Ta2ScLaO8 (space group P2, monoclinic)
functional: GGA-PBE
remark: without LO-TO splitting
highest zone-center phonon: 785 cm-1